According to DD-r2SCANH, ordered Ga₀.₂₅Al₀.₇₅P₀.₇₅As₀.₂₅ (Pm) has a theoretical minimum direct band gap of 2.329 eV.
According to PBEsol, AlCsTe₂ (Immm) (P = 2 GPa) has a theoretical minimum direct band gap of 1.684 eV.
According to HISS, Hf3Ti2S5Se5 (Cm) (-3% biaxial strain in the (010) plane, other dimensions held) has a theoretical minimum direct band gap of 0.869 eV.
At the HSE06 level, Pb₂MgSSe₂ (Cmc2₁) shows a theoretical minimum direct band gap of 1.641 eV.
According to HSE06, ordered Al₂Se₂Te₀.₅S₀.₅ (Pmm2) (ε_biax = +3% in the (100) plane) has a theoretical minimum direct band gap of 3.146 eV.
According to HSE06, CdSnSSe (P2/m) (using the SnGeSSe cell parameters) has a theoretical minimum direct band gap of 0.598 eV.
At the PBEsol level, Ti₂LaNaO₆ (P4/mmm) (P = 7.5 GPa) shows a theoretical minimum direct band gap of 2.206 eV.
According to r²SCAN, ZnCd₂Se₂Te (P3m1) has a theoretical minimum direct band gap of 1.028 eV.